Calculated properties

| Crystal | Symmetry | Method | Calculated lowest direct energy gap at the G0W0 level including spin–orbit interaction [eV] | Calculated G0W0+SOC direct–fundamental gap difference [eV] |
|---|---|---|---|---|
| CaBi2O(BO3)2 | P63/m | G0W0@r2SCAN (with r2SCAN's spin-orbit coupling added) | 4.03 | 0.00 |
| Y6TeO12 | R-3 | G0W0@r2SCAN (with r2SCAN's spin-orbit coupling added) | 5.70 | 0.14 |
| KTlGeSe3 | C2/m, #12 | G0W0@r2SCAN (with r2SCAN's spin-orbit coupling added) | 2.74 | 0.35 |
| CdGa4As4S | R3m, #160 | G0W0@r2SCAN (with r2SCAN's spin-orbit coupling added) | 1.32 | 0.00 |
| NaInTe2 | I4/mcm, #140 | G0W0@r2SCAN (with r2SCAN's spin-orbit coupling added) | 1.92 | 0.26 |
| lithium metaarsenate (LiAsO3) | C2/c, #15 | G0W0@r2SCAN (with r2SCAN's spin-orbit coupling added) | 7.05 | 0.10 |
| Ag2HgSnTe3S | Cm, #8 | G0W0@r2SCAN (with r2SCAN's spin-orbit coupling added) | 0.31 | 0.03 |
| Te4O9 | R-3, #148 | G0W0@r2SCAN (with r2SCAN's spin-orbit coupling added) | 4.30 | 0.14 |
| Ag2SiP2 | I-42d, #122 | G0W0@r2SCAN (with r2SCAN's spin-orbit coupling added) | 0.56 | 0.03 |
| AgMg2GaS4 | Pmn21 | G0W0@r2SCAN (with r2SCAN's spin-orbit coupling added) | 3.91 | 0.00 |
| AgZnInTe3 | Cm, #8 | G0W0@r2SCAN (with r2SCAN's spin-orbit coupling added) | 0.92 | 0.00 |
| silicon monoselenide (SiSe) | Cmc21, #36 | G0W0@r2SCAN (with r2SCAN's spin-orbit coupling added) | 1.45 | 0.09 |